Q: What does optB86b-vdW on r²SCAN geometries give for vanadium on the Ti site in TiN (Fm-3m) (chemical potentials bounded by the elemental phases or spontaneous vacancy formation, competing compounds not considered) (remark: not checked against measurements)?
A: The solution energy of V under Ti-rich conditions, relative to bulk V is 0.55 eV and the solution energy of V under N-rich conditions, relative to bulk V is -1.97 eV.

Q: What does DFT (r2SCAN) give for Ga on Si's site next to Sn on Si's site in diamond cubic Si (Fd-3m) (in its lowest form at each charge) (remark: one charge would lose its carrier to a band)?
A: The E(+1/0) - E<sub>VBM</sub> is -0.19 eV, the dε(+1/0)/dP, referenced to the VBM is -2 meV/GPa and the pressure dependence of the (+1/0) level depth below E<sub>C</sub>, d(E<sub>C</sub> − E<sub>T</sub>)/dP is -15 meV/GPa.